First-principles data

RPBE on r2SCAN geometries run on intermetallic OsAl [No. 221], Os diffusion via vacancies, self-diffusion (remark: not checked against measurements; an upper bound; activation energies built on it missed their lab check) finished: migration barrier (in all three dimensions) = 2.72 eV
RPBE run on Zr_ads on Si-terminated C49-ZrSi2(130), ideal cut, lowest-energy termination (remark: the same calculation in r2SCAN missed its lab check on pure metals' adatoms; its lowest form is Si vacancy plus Si adatom plus Zr adatom; a lower path may exist; may depend on the cell's size; uses lower magnetic states in which it wasn't relaxed; this ideal face wouldn't be stable in equilibrium) finished: migration barrier (along [001]) = 0.98 eV, activation energy of diffusion, formation plus migration (along [001], stoichiometric crystal at 300 °C) = 2.56 eV, saddle-point energy relative to the unreconstructed defect (along [001]) = 0.76 eV, migration barrier (across [001]) = 2.47 eV, activation energy of diffusion, formation plus migration (across [001], stoichiometric crystal at 300 °C) = 4.04 eV, migration barrier counted from the lowest metastable state on its path (across [001]) = 2.02 eV
optB86b-vdW on r2SCAN geometries run on intermetallic ScAl [No. 221], vacancy-mediated migration of Ga, on Al's site, paired with a vacancy of Al (remark: not checked against measurements; the whole cell distorts, so it may depend on the cell's size; an upper bound; activation energies built on it missed their lab check) finished: migration barrier (in all three dimensions) = 2.49 eV, top of the highest hop in which the guest moves (above the lowest guest-vacancy pair) = 2.19 eV
r²SCAN run on TiB2 [P6/mmm], Y migration by the vacancy mechanism, on Ti's site, paired with a vacancy of Ti (remark: not checked against measurements; activation energies built on it missed their lab check) finished: migration barrier (within the (001) plane) = 5.82 eV, upper bound on the migration barrier (in all three dimensions) = 10.87 eV, top of the highest hop in which the guest moves (above the lowest guest-vacancy pair) = 4.56 eV